| crystal | space group | functional | energy relative to the composition-weighted average of InYAl2N4 and ScYAl2N4 in their P3m1 forms [meV atom⁻¹] | harmonic mean of the directional hole effective masses [m0] |
|---|---|---|---|---|
| ScIn2Y3Al6N12 | P31m | PBE | 2.170 | 1.256 |